DFT results

formula, symmetry, case, method, net moment [μB per atom], lab value
Ba2MnZn2As2O2, I4/mmm, spins alternating (001) planes, HSE06, 0.0, -
rhombohedral Ni₃O₈RuSr, "R3̄m, No. 166", -, PBEsol, 0.1, -
rhombohedral Cl₆GaRu, "R3̄, No. 148", "(0001)-plane biaxial strain: +3%, cell clamped out of plane", PBEsol, 0.1, -
trigonal As₂MnSe₂, "P3̄m1, No. 164", -, vdW-DF-cx, 0.5, -
rhombohedral Cr₃N₇Ti₂Zr₂, "R3m, No. 160", -, r2SCAN, 0.5, -
monoclinic Au₃Co₃Sn₂, "Pm, No. 6", +1% strain applied along the [010] axis, r2SCAN, 0.0, -
tetragonal AuCuMn₂N, "P4/mmm, No. 123", -, PBEsol, 0.0, -
rhombohedral AgIn₃Ni₈, "R3m, No. 160", cell parameters taken from AgCu₈In₃, r2SCAN, 0.3, -
tetragonal CrIr, "P4/mmm, No. 123", -, SCAN, 0.0, -
TiCl₃ (titanium(III) chloride), -, "2D sheet, uniaxial strain εxx = +1%, x ∥ shortest lattice vector", r2SCAN, 0.2, -
monoclinic Li₂O₃U, "C2/m, No. 12", -, PBEsol, 0.3, -
orthorhombic AlCoIrNi, "Pmmm, No. 47", -, PBEsol+SOC, 0.3, -
tetragonal AlCr₃Pt₁₂, "P4/mmm, No. 123", -, optB88-vdW, 0.5, -
rhombohedral BaGaMnPd, "R3m, No. 160", -, r2SCAN+SOC, 1.0, -
cubic Co₄Fe₄Ga₄NbTa₃, "P4̄3m, No. 215", +3% biaxial strain parallel to (111), MVS, 0.6, -
trigonal S₂Se₄V₂W, "P3m1, No. 156", alternating spin-up and spin-down (112̄0) planes, SCAN+rVV10, 0.0, -
orthorhombic CaMn₂O₃, "Cmmm, No. 65", -, PBEsol, 1.1, -
Co5PdAl6, Cmmm, -, PBEsol, 0.1, -
cubic perovskite O₃SrV, -, [110]–[001] shear strain: +4.5%, vdW-DF2, 0.2, -
L10 FePd, P4/mmm, -, r2SCAN, 1.7, "FePd (disordered fcc, Fm-3m): saturation moment per atom = 1.5 μB (298 K, atomically disordered)"
tetragonal MnPt₆Zn, "P4/mmm, No. 123", -, SCAN, 0.5, -
triclinic Co₄FeNi₁₂Pt, "P1̄, No. 2", -2% strain applied along the [100] axis, HSE12, 1.2, -
triclinic Co₂Cu₄Pt, "P1, No. 1", -, BEEF-vdW, 0.5, -
hexagonal BFe₆Si₂, "P6̄2m, No. 189", +1.5% biaxial strain parallel to (0001), HSE06, 1.6, -